crystal  system  theory  remark  result
native oxide of tungsten, modeled as amorphous WO3 with 4.1 OH per nm²  reaction Ru(chd)(CO)3 → Ru(chd)(CO)2* + CO (Ru(chd)(CO)3 = tricarbonyl(1,3-cyclohexadiene)ruthenium), 1.46 nm² cell, gas at 10 Pa  transition-state theory on optB88-vdW//r2SCAN+rVV10  r2SCAN+rVV10 missed its lab check on sticking probabilities; a lower path may exist; one patch of a glass that a learned potential made  log10(net TOF / s⁻¹) at 150 °C, without competing reactions -9.0; log10(net TOF / s⁻¹) at 250 °C, without competing reactions -7.2; log10(net TOF / s⁻¹) at 350 °C, without competing reactions -6.0; log10(net TOF / s⁻¹) at 450 °C, without competing reactions -5.1
amorphous Si3N4 with 4.3 NH2 and 4.3 NH per nm², carrying the product of RuCpEt(CO)2 → RuC9H10O2* (with new covalent bonds)  reaction Ru(C5H5)Et(CO)2* + H2 → RuH(C5H5)(CO)2* + C2H6, 1.16 nm² cell, gas at 10 Pa  transition-state theory on r2SCAN+rVV10  not checked against measurements; a higher saddle may lie on the way; an approximate top, which may be no true saddle; its edge-sharing tetrahedra may be unusually reactive; one patch of a glass that a learned potential made; the adsorbed and transition states count from slightly different forms of the surface; the reference surface relaxed to a lower form; the slab has a lower form; with estimated vibrations  log10(net TOF / s⁻¹) at 150 °C, without competing reactions -19.3; log10(net TOF / s⁻¹) at 250 °C, without competing reactions -15.2; log10(net TOF / s⁻¹) at 350 °C, without competing reactions -12.3; log10(net TOF / s⁻¹) at 450 °C, without competing reactions -10.3
native-oxide model for ruthenium consisting of a disordered RuO2 layer on Ru(0001) with 3.8 OH per square nanometre  reaction [C4H9S]* + HfCl4 → Cl* + [C4H9S]HfCl3 at a full inhibitor layer of butanethiol (bound by BuSH + OH* → C4H9S* + H2O; 3.8 per nm²), 1.57 nm² cell, gas at 10 Pa  transition-state theory on rev-vdW-DF2//r2SCAN+rVV10  not checked against measurements; from a constrained structure, not a true saddle; its electronic state is in doubt; one patch of a glass that a learned potential made; the separated products may be too high; with estimated vibrations  log10(net TOF / s⁻¹) at 150 °C, without competing reactions -9.4; log10(net TOF / s⁻¹) at 250 °C, without competing reactions -6.4; log10(net TOF / s⁻¹) at 350 °C, without competing reactions -4.5
hydroxylated (0001) face of hexagonal La2O3 at an areal OH density of 10.0 nm⁻²  reaction Ru(tmm)(CO)3 → Ru(tmm)(CO)2* + CO (Ru(tmm)(CO)3 = tricarbonyl(trimethylenemethane)ruthenium) at a full inhibitor layer of aniline (bound by aniline + OH* → C6H6N* + H2O; 3.3 per nm²), less one molecule per cell,, 1.20 nm² cell, gas at 10 Pa  transition-state theory on ωB97M-V//r2SCAN+rVV10  not checked against measurements; the slab has a lower form; the surface has many forms, and lower ones may exist; with estimated vibrations  log10(net TOF / s⁻¹) at 150 °C, without competing reactions -11.7; log10(net TOF / s⁻¹) at 250 °C, without competing reactions -9.7; log10(net TOF / s⁻¹) at 350 °C, without competing reactions -8.3